DFT results

PBEsol on r²SCAN+rVV10 geometries run on 180° domain wall on (010) in ferroelectric orthorhombic Pca2_1 ZrO2 with Mg substituted for Zr at the wall, sign-flipped tetragonal distortion, zero polar-layer shift, Pbca-like at the wall, q = -2, defect at x = 0, y = 0, z = 0 of the nonpolar parent cell, areal density 1/(54 Å²) on the wall (remark: not checked against measurements; uncorrected for its images' field, which can attract the wall) finished: defect binding energy at the domain wall, where positive values favor binding = 0.039 eV, absolute difference in defect energy between the two domains = 0.000 eV
r²SCAN on r²SCAN+rVV10 geometries run on substitutional C on the N site at the 180° domain wall lying in the (21-30) plane of wurtzite AlN, kinked IDB*, kink spacing 2½ cells, migrating by kink motion, charge state -1, one defect per 123 Å² of wall (remark: not checked against measurements; uncorrected for its images' field, which can attract the wall) finished: defect binding energy at the domain wall, where positive values favor binding = 0.015 eV, absolute difference in defect energy between the two domains = 0.000 eV
r²SCAN on r²SCAN+rVV10 geometries run on substitutional Sc on the Al site at the 180° domain wall lying in the (21-30) plane of wurtzite AlN, +4% biaxial basal-plane strain, IDB* whose step shifts kinks spaced 2½ cells apart, defect in charge state 0, 83 Å² of boundary per defect (remark: not checked against measurements) finished: defect binding energy at the domain wall, where positive values favor binding = 0.150 eV, absolute difference in defect energy between the two domains = 0.000 eV
HSE06 on r²SCAN+rVV10 geometries run on Ta in place of Hf paired with N in place of O at the 180° domain wall on (010) in polar orthorhombic (Pca21) HfO2, with the tetragonal pattern reversed and the polar layers in register, which is locally Pbca, charge 0, defect at (0, 0, 0) and (0.25, -0.25, 0.25) of the non-polar parent's cell, 3-fold O site, one defect per 53 Å² of wall (remark: not checked against measurements) finished: defect binding energy at the domain wall, where positive values favor binding = 0.092 eV, absolute difference in defect energy between the two domains = 0.000 eV
HSE06 on r²SCAN+rVV10 geometries run on O vacancy at the 180° domain wall on (010) in polar orthorhombic (Pca2₁) HfO2, local Pbca stacking, sign-flipped tetragonal mode, zero polar-layer offset, charge state +2, defect at x = 0.25, y = 0.75, z = 0.25 in the nonpolar parent cell, O site of coordination number 3, 106 Å² of wall per defect (remark: not checked against measurements; uncorrected for its images' field, which can attract the wall) finished: defect binding energy at the domain wall, where positive values favor binding = -0.003 eV, absolute difference in defect energy between the two domains = 0.002 eV
LDA on r²SCAN+rVV10 geometries run on F-for-O substitution at the (100) 180° domain wall of tetragonal PbTiO3, biaxially clamped to SrTiO3 along a and b, defect charge state +1, located at (0.5, 0, 0.5) of the paraelectric parent cell, periodic wall area 65 Å² per defect (remark: not checked against measurements; uncorrected for its images' field, which can attract the wall) finished: defect binding energy at the domain wall, where positive values favor binding = 0.099 eV, absolute difference in defect energy between the two domains = 0.001 eV
r²SCAN+rVV10 run on vacancy of Pb at the head-to-tail 90° domain wall on (101) in tetragonal PbTiO3, q = -2, defect site (0, 0, 0) in the nonpolar parent cell, 89 Å² of wall per defect (remark: not checked against measurements; the periodic cell distorts the wall's potential step; uncorrected for its images' field, which can attract the wall) finished: defect binding energy at the domain wall, where positive values favor binding = 0.090 eV, absolute difference in defect energy between the two domains = 0.002 eV
HSE06 on r²SCAN+rVV10 geometries run on substitutional O on the N site at the 180° domain wall lying in the (21-30) plane of wurtzite AlN, +2% biaxial basal-plane strain, IDB* whose step shifts kinks spaced 2½ cells apart, defect in charge state +1, 82 Å² of boundary per defect (remark: not checked against measurements; uncorrected for its images' field, which can attract the wall) finished: defect binding energy at the domain wall, where positive values favor binding = 0.124 eV, absolute difference in defect energy between the two domains = 0.000 eV
r²SCAN+rVV10 run on Mo in place of Nb at the 180° domain wall on (11-20) in R3c LiNbO3, the Y wall, charge +1, defect at (0, 0, 0) of the non-polar parent's rhombohedral cell, one defect per 82 Å² of wall (remark: not checked against measurements; uncorrected for its images' field, which can attract the wall) finished: defect binding energy at the domain wall, where positive values favor binding = -0.025 eV, absolute difference in defect energy between the two domains = 0.000 eV
r²SCAN+rVV10 run on W in place of Hf at the 180° domain wall on (010) in polar orthorhombic (Pca21) HfO2, with the tetragonal pattern reversed and the polar layers in register, which is locally Pbca, charge +2, defect at (0, 0, 0) of the non-polar parent's cell, one defect per 53 Å² of wall (remark: not checked against measurements; uncorrected for its images' field, which can attract the wall) finished: defect binding energy at the domain wall, where positive values favor binding = -0.009 eV, absolute difference in defect energy between the two domains = 0.000 eV
r²SCAN on r²SCAN+rVV10 geometries run on Al in place of Hf paired with a vacancy of O at the 180° domain wall on (100) in polar orthorhombic (Pca21) HfO2, with the tetragonal pattern kept and the polar layers in register, charge +1, defect at (0, 0, 0) and (0.25, -0.25, -0.25) of the non-polar parent's cell, 3-fold O site, one defect per 51 Å² of wall (remark: not checked against measurements; the wall slides freely from some places; the fixed cell favours places midway through a step; the wall is held partway through a step, so it depends on the defects' spacing; uncorrected for its images' field, which can attract the wall) finished: defect binding energy at the domain wall, where positive values favor binding = 0.273 eV
HSE06 on r²SCAN+rVV10 geometries run on La_Hf–V_O complex at the 180° (010) domain wall in orthorhombic Pca2_1 Hf0.5Zr0.5O2, with the tetragonal pattern reversed and the polar layers in register, which is locally Pbca, cations ordered in planes that alternate along c, charge +1, defect at (0, 0, 0) and (0.25, -0.25, 0.25) of the non-polar parent's cell, 3-fold O site, one defect per 53 Å² of wall (remark: not checked against measurements; the defect's form is only metastable; uncorrected for its images' field, which can attract the wall) finished: defect binding energy at the domain wall, where positive values favor binding = 0.063 eV, absolute difference in defect energy between the two domains = 0.001 eV
LDA on r²SCAN+rVV10 geometries run on 180° domain wall on (100) in ferroelectric orthorhombic Pca2_1 Hf0.5Zr0.5O2 with F substituted for O at the wall, with the tetragonal pattern reversed and the polar layers in register, cations ordered in planes that alternate along c, charge +1, defect at (0.25, 0.75, 0.25) of the non-polar parent's cell, 3-fold O site, one defect per 51 Å² of wall (remark: not checked against measurements; uncorrected for its images' field, which can attract the wall) finished: defect binding energy at the domain wall, where positive values favor binding = 0.268 eV, absolute difference in defect energy between the two domains = 0.004 eV
LDA on r²SCAN+rVV10 geometries run on La_Hf–V_O complex at the 180° (100) domain wall in orthorhombic Pca2_1 HfO2, DW with no tetragonal-mode reversal or polar-layer shift, charge state +1, complex at (0.5, 0, 0.5) and (0.25, -0.25, 0.25) of the nonpolar parent, 3-coordinate O site, 51 Å² of DW per complex (remark: not checked against measurements; the defect changes its form as the wall passes; a layer can be half reversed, so the wall's places are only nominal; the wall slides freely from some places; the fixed cell favours places midway through a step; uncorrected for its images' field, which can attract the wall) finished: defect binding energy at the domain wall, where positive values favor binding = 0.340 eV
LDA on r²SCAN+rVV10 geometries run on Sn substituting for Ti at the head-to-tail 90° (101) domain wall in tetragonal PbTiO3, q = 0, defect site (0.5, 0.5, 0.5) in the nonpolar parent cell, 89 Å² of wall per defect (remark: not checked against measurements) finished: defect binding energy at the domain wall, where positive values favor binding = 0.138 eV, absolute difference in defect energy between the two domains = 0.001 eV
HSE06 on r²SCAN+rVV10 geometries run on Y_Zr–V_O complex at the 180° (100) domain wall in orthorhombic Pca2_1 ZrO2, with the tetragonal pattern reversed and the polar layers in register, charge +1, defect at (0, 0, 0) and (-0.25, -0.25, 0.25) of the non-polar parent's cell, 3-fold O site, one defect per 51 Å² of wall (remark: not checked against measurements; the wall slides freely from some places; the wall is held partway through a step, so it depends on the defects' spacing; uncorrected for its images' field, which can attract the wall) finished: defect binding energy at the domain wall, where positive values favor binding = 1.151 eV